Calculated properties

According to r²SCAN, In₂ScTe₂S₂ [Cm] (remark: without LO-TO splitting) has a top optical phonon of 265 cm-1. At the r²SCAN level, chromium monogermanide (CrGe) [P2₁3] (+1.5% (001) biaxial strain, out-of-plane dimension fixed) (remark: without LO-TO splitting) shows a top optical phonon of 292 cm-1. According to r²SCAN, ordered Cd₀.₂₅Hg₀.₇₅Se [I-42m] (remark: without LO-TO splitting) has a top optical phonon of 182 cm-1. At the PET-MAD-S 1.6 (machine-learned potential) level, AuRaSeF [P4/nmm] (remark: without LO-TO splitting) shows a top optical phonon of 240 cm-1. At the GGA-PBEsol level, BaTe [P63/mmc] (remark: without LO-TO splitting) shows a top optical phonon of 117 cm-1. At the SevenNet-l3i5+D3(BJ) (machine-learned potential) level, TiP₂O₆F₂ [P-3m1] (+0.75% (0001) biaxial strain) (remark: without LO-TO splitting) shows a top optical phonon of 1113 cm-1. According to MACE-MPA-0 (machine-learned potential), CuNiSr₂ [Amm2] (remark: without LO-TO splitting) has a top optical phonon of 180 cm-1. At the GGA-PBEsol level, ordered Hg₀.₇₅Zn₀.₂₅S₀.₇₅Se₀.₂₅ [P3m1] (keeping the Cd₃ZnS₃Se lattice) (remark: without LO-TO splitting) shows a top optical phonon of 323 cm-1.